Simulation summary

## amorphous HfO2 surface with an OH density of 6.7 nm⁻², reaction Hf(NMe2)4 → HfC8H24N4(H)* (in which the surface's O-H bond parts, with what it took from the surface in brackets; Hf(NMe2)4 = tetrakis(dimethylamido)hafnium) at a full inhibitor layer of benzoic acid (bound by PhCOOH + OH* → C7H5O2* + H2O; 5.0 per nm²), less one molecule per cell,, surface cell area 1.19 nm², p = 10 Pa
transition-state theory on HSE06-D3(BJ)//r²SCAN+rVV10 results
remark: not checked against measurements; from a constrained structure, not a true saddle; one patch of a glass that a learned potential made; with estimated vibrations
kB T² d ln k/dT for the reaction from the adsorbed state at 250 °C: 1.64 eV
base-10 logarithm of the unimolecular rate constant from the adsorbed state in s⁻¹ at 250 °C: -5.9
base-10 logarithm of the reverse rate coefficient in s⁻¹ at 250 °C: 6.5
log10 of the gross forward rate per site in s⁻¹ at 250 °C, not corrected for the reverse reaction: -14.2